Computed values

initially bare Si(100), with buckled dimers (p(2×2)), then modified (added HBr: 3.4 per nm²), recoil ejection of SiBr from the surface, kick along the outward normal to the group SiBr as a whole, which has 3 Si-Si bonds to the surface and whose Si lies 2.07 Å below the highest atom, 1.18 nm² cell at 0 K by HSE06 on r²SCAN geometries (remark: the same calculation in r2SCAN missed its lab check on differences between elements' cohesive energies) => rigid separation energy of neutral SiBr from the surface (no atoms relaxed) 6.47 eV